HSE06 run on interfacial Si vacancy (V_Si) at SiO2/Si(001), model 3, 0.6 Å inside Si, measured from interface 2, 2 O + 2 Si bonded (remark: one site in one model; includes a wider rearrangement of the stack; not converged with the cell's size; this method missed its lab check) finished: +1/0 trap level above the silicon valence band edge = 0.17 eV, depth of the (+1/0) transition level below the Si conduction band edge = 0.96 eV, E(+1/0) − EV, with EV of amorphous SiO2 = 4.32 eV, energy from the +1/0 transition level up to the amorphous SiO2 CBM = 3.15 eV